Simulation summary

GaSiTe3 (C2/m)
functional: HSE06 hybrid DFT
calculated band gap: 0.8 eV

CrF6Ge2 (C2/c)
functional: r²SCAN+U+rVV10
largest spin moment within a sphere: 3.13 μB